rev-vdW-DF2 predicts that adsorbed CH3N on Mo(111) has an adsorbate net charge from Bader charge analysis of -0.97 e, a ΔΦ_ads at an area of 1.2 nm² per adsorbate of -0.26 eV and a highest unscaled harmonic adsorbate frequency ω_max of 2962 1/cm. r2SCAN+rVV10 gives Si(OEt)4 adsorbed on dried amorphous SiO2, with strained, exposed Si and 1.4 free OH per nm² (coverage 0.69 per nm², intact) (remark: one small patch, and a learned potential made the glass; the surface is metastable, as it has a lower form; at best metastable, as a reacted form is lower in r2SCAN+rVV10) a Q_Bader(adsorbate), net of 0.05 e and an adsorbate-induced shift of the vacuum level of -1.12 eV. rev-vdW-DF2 predicts that Sc(cyclo[CCHCHCHCH]) adsorbed on Al/Sc-terminated Al3Sc(111) precovered with 13.8 Al per nm² (1.16 nm² cell) (remark: the surface itself rearranges) has an adsorbate net charge from Bader charge analysis of 0.07 e, a change in work function due to adsorption of -0.39 eV and a highest unscaled harmonic adsorbate frequency ω_max of 3122 1/cm. r2SCAN+rVV10 predicts that O3 adsorbed on chlorinated monoclinic HfO2(-111), with 2.3 terminal Cl and 6.9 bridging Cl per nm² (coverage 0.76 per nm², intact) (remark: at best metastable, as a reacted form is lower in r2SCAN+rVV10) has a Q_Bader(adsorbate), net of -0.05 e and an adsorbate-induced shift of the vacuum level of -0.12 eV.